We ran r2SCAN meta-GGA on hcp-Ru STGB (10-11)[1-210] with Ti solute (one solute per 0.66 nm² of boundary area) (remark: not checked against measurements) and found that its surface segregation energy from a substitutional site in bulk Ru, solute at its most stable site on either fracture surface (negative if bound) is -0.42 eV.